First-principles data

Formula; Space group; Method; Result
manganostibite (Mn7SbO8(AsO4)); -; r2SCAN+U; ΔH_f -1.93 eV atom⁻¹
Ag4Hg4V3O12(PO4); C2; r²SCAN; ΔH_f -1.44 eV atom⁻¹
CsBa2LaPt2Zn2C12; P-3m1, #164; r2SCAN+rVV10; ΔH_f -0.34 eV atom⁻¹
Co5Pt4; Cmcm, #63; r²SCAN; incompressibility 230 GPa